DFT results

Crystal, Symmetry, System, Functional, Remark, Energy of the pair relative to the two isolated defects [eV]
ordered Zr1.75Ti0.25Co, Imma, two widely spaced dopants, MACE-MPA-0 (machine-learned potential), -, 0.066
Ta8VN9, R3m, dopants on nearby sites, GGA-PBEsol, "doubtful: the cell, or its vacuum, may be too small for this result", 0.059
Nb11ReAl4, Immm, dopants on nearby sites, HSE06, doubtful: it includes the strain energy of another functional's geometry, 0.015
Mg7BeC16, Immm, pair arrangement: intermediate, mBEEF, doubtful: it includes the strain energy of another functional's geometry, -0.281
Nb7B6S, P-1, dopants on nearby sites, mBEEF, doubtful: it includes the strain energy of another functional's geometry, 0.220
BiSb11Te12, Pm, close pair, LDA, doubtful: it includes the strain energy of another functional's geometry, -0.005
Zn2Au10Ga9Sb9, Cm, pair arrangement: intermediate, PET-MAD-S 1.6 (machine-learned potential), -, -0.059
ordered In7.5Ga4.5Te6Se5As, Cm, two widely spaced dopants, r²SCAN+rVV10, doubtful: the reference from which the result counts may be unsound, -0.145